Q: What does DFT-r2SCAN give for NbW4Mo [C2/m] (-1.5% uniaxial strain along [010])?
A: The density of states N(E) averaged over approximately E_F ± 0.2 eV is 0.374 states/eV per atom, the E_strained − E_unstrained is 3.827 meV per atom and the uniaxial normal stress (compression negative) is -5.021 GPa.

Q: What does AM05 give for Ta2Hf2MoP5 [P-6m2]?
A: The E_form is -0.99 eV atom⁻¹.

Q: What does DFT-PBEsol give for W2N [P63/mmc] (+4.5% biaxial strain in the (10-10) plane)?
A: The minimum optical phonon frequency ω_min at the Γ point (imaginary modes negative) is 47.31 cm^-1.

Q: What does r²SCAN+D3(BJ) give for Sb4AsPS4 [Cm]?
A: The E_form is -0.25 eV atom⁻¹.

Q: What does DFT-HSE06 give for CuAlSeS [Pm]?
A: The calculated VBM–CBM gap is 3.82 eV.

Task: estimate the DFT-PBEsol result for Pt3Al [Pm-3m] (ε_biax = -1.2% in the (001) plane).
Answer: minimum optical phonon frequency ω_min at the Γ point (imaginary modes negative) 105.2 cm^-1

Q: What does rVV10 give for Mo2SSe2Te [Pm] (ε_biax = +1% in the (001) plane) (remark: without LO-TO splitting)?
A: The highest Γ-point phonon frequency is 370 cm^-1.

Task: estimate the rVV10 result for HfPt2SSe5 [P3m1].
Answer: bulk modulus B 44 GPa

Q: What does r²SCAN+SOC give for Ta2NbWRu2 [Cmmm] (pressure: 15 GPa)?
A: The density of states N(E) averaged over approximately E_F ± 0.2 eV is 0.583 states/eV per atom.

Task: estimate the DFT-PBEsol result for Ti2PdRhZn2In2 [P-4m2].
Answer: average volume per atom 15.8 Å³ per atom

Task: estimate the PET-OMat-S (machine-learned potential) result for CoNi2Zn3 [P4/mmm].
Answer: minimum optical phonon frequency ω_min at the Γ point (imaginary modes negative) 128.4 cm^-1

Task: estimate the LAK result for NaMgSb [P4/nmm].
Answer: calculated VBM–CBM gap 1.45 eV

Q: What does PET-OMAD-S (machine-learned potential) give for Cu2GeS2Se [Imm2] (remark: without LO-TO splitting)?
A: The highest Γ-point phonon frequency is 371 cm^-1.

Q: What does WC give for SrCaAu2Ga2 [P-3m1] (+1.5% uniaxial strain along [1-100])?
A: The calculated VBM–CBM gap is 0.00 eV.

Q: What does DFT-PBEsol give for MgZn4SSe4 [R3m]?
A: The minimum optical phonon frequency ω_min at the Γ point (imaginary modes negative) is 32.69 cm^-1, the mean high-frequency relative permittivity is 6.589 and the polarization-averaged long-wavelength refractive index is 2.567.

Q: What does DFT-r2SCAN give for LaCu2Al [P6_3/mmc]?
A: The e-ph resistivity at room temperature (I ∥ ab) is 35.87 micro-ohm cm, the c-axis ρ_e-ph at room temperature is 105.0 micro-ohm cm, the EPC constant λ is 0.771 and the electronic MFP λ_e (T = 300 K) is 3.967 nm.